DFT results

MgSn2As2 in #166 by G0W0@r2SCAN → excited-electron lifetime at 2 eV from one-shot GW 8.6 fs, single-shot GW inelastic MFP of excited electrons at 2 eV 5.6 nm, single-shot GW inelastic MFP of excited electrons at 5 eV 2.0 nm, G0W0 quasiparticle lifetime of holes 2 eV below the Fermi level 13.5 fs, inelastic scattering length of holes at 2 eV in the G0W0 approximation 8.9 nm
Mg3TcN4 in Pmn21 by G0W0@r2SCAN → excited-electron lifetime at 2 eV from one-shot GW 1.2 fs, single-shot GW inelastic MFP of excited electrons at 2 eV 0.207 nm, single-shot GW inelastic MFP of excited electrons at 5 eV 0.5 nm
ordered Ta0.75Nb0.25 in #225 by G0W0@r2SCAN → excited-electron lifetime at 2 eV from one-shot GW 7.0 fs, single-shot GW inelastic MFP of excited electrons at 2 eV 5.0 nm, single-shot GW inelastic MFP of excited electrons at 5 eV 0.8 nm, G0W0 quasiparticle lifetime of holes 2 eV below the Fermi level 2.7 fs, inelastic scattering length of holes at 2 eV in the G0W0 approximation 1.2 nm
ScHfN2 in #166 by G0W0@r2SCAN → excited-electron lifetime at 2 eV from one-shot GW 6.8 fs, single-shot GW inelastic MFP of excited electrons at 2 eV 5.8 nm, single-shot GW inelastic MFP of excited electrons at 5 eV 0.6 nm, G0W0 quasiparticle lifetime of holes 2 eV below the Fermi level 5.5 fs, inelastic scattering length of holes at 2 eV in the G0W0 approximation 4.3 nm
LiSn4Se5 in #87 by G0W0@r2SCAN → excited-electron lifetime at 2 eV from one-shot GW 12.4 fs, single-shot GW inelastic MFP of excited electrons at 2 eV 6.3 nm, single-shot GW inelastic MFP of excited electrons at 5 eV 1.31 nm, G0W0 quasiparticle lifetime of holes 2 eV below the Fermi level 6.8 fs, inelastic scattering length of holes at 2 eV in the G0W0 approximation 2.7 nm
HfZr2N in #194, start: r²SCAN by G0W0@r2SCAN → excited-electron lifetime at 2 eV from one-shot GW 4.1 fs, single-shot GW inelastic MFP of excited electrons at 2 eV 1.6 nm, G0W0 quasiparticle lifetime of holes 2 eV below the Fermi level 2.1 fs, inelastic scattering length of holes at 2 eV in the G0W0 approximation 0.53 nm, single-shot GW inelastic MFP of excited electrons at 5 eV 0.5 nm
ZrNb3C4 in #166 by G0W0@r2SCAN → excited-electron lifetime at 2 eV from one-shot GW 8.0 fs, single-shot GW inelastic MFP of excited electrons at 2 eV 3.7 nm, single-shot GW inelastic MFP of excited electrons at 5 eV 1.51 nm, G0W0 quasiparticle lifetime of holes 2 eV below the Fermi level 12.8 fs, inelastic scattering length of holes at 2 eV in the G0W0 approximation 9.2 nm
Pd5InAl2 in #139 by G0W0@r2SCAN → excited-electron lifetime at 2 eV from one-shot GW 10.4 fs, single-shot GW inelastic MFP of excited electrons at 2 eV 10.5 nm, single-shot GW inelastic MFP of excited electrons at 5 eV 2.6 nm, G0W0 quasiparticle lifetime of holes 2 eV below the Fermi level 9.1 fs, inelastic scattering length of holes at 2 eV in the G0W0 approximation 2.0 nm
NiRh2S4 in Fd-3m by G0W0@r2SCAN → excited-electron lifetime at 2 eV from one-shot GW 6.6 fs, single-shot GW inelastic MFP of excited electrons at 2 eV 1.9 nm, single-shot GW inelastic MFP of excited electrons at 5 eV 2.01 nm, G0W0 quasiparticle lifetime of holes 2 eV below the Fermi level 2.4 fs, inelastic scattering length of holes at 2 eV in the G0W0 approximation 0.2 nm
ZrCu4Si3 in #123 by G0W0@r2SCAN → excited-electron lifetime at 2 eV from one-shot GW 13.6 fs, single-shot GW inelastic MFP of excited electrons at 2 eV 6.1 nm, single-shot GW inelastic MFP of excited electrons at 5 eV 1.9 nm, G0W0 quasiparticle lifetime of holes 2 eV below the Fermi level 13.9 fs, inelastic scattering length of holes at 2 eV in the G0W0 approximation 5.9 nm
Sc4SiN3 in P63/mmc by G0W0@r2SCAN → excited-electron lifetime at 2 eV from one-shot GW 6.3 fs, single-shot GW inelastic MFP of excited electrons at 2 eV 1.9 nm, single-shot GW inelastic MFP of excited electrons at 5 eV 0.4 nm, G0W0 quasiparticle lifetime of holes 2 eV below the Fermi level 15.4 fs, inelastic scattering length of holes at 2 eV in the G0W0 approximation 3.5 nm
MoPt in #51 by G0W0@r2SCAN → excited-electron lifetime at 2 eV from one-shot GW 6.5 fs, single-shot GW inelastic MFP of excited electrons at 2 eV 2.3 nm, single-shot GW inelastic MFP of excited electrons at 5 eV 1.4 nm, G0W0 quasiparticle lifetime of holes 2 eV below the Fermi level 7.5 fs, inelastic scattering length of holes at 2 eV in the G0W0 approximation 3.3 nm
YNiGe2 in #63 by G0W0@r2SCAN → excited-electron lifetime at 2 eV from one-shot GW 13.5 fs, single-shot GW inelastic MFP of excited electrons at 2 eV 6.6 nm, single-shot GW inelastic MFP of excited electrons at 5 eV 1.2 nm, G0W0 quasiparticle lifetime of holes 2 eV below the Fermi level 6.9 fs, inelastic scattering length of holes at 2 eV in the G0W0 approximation 1.2 nm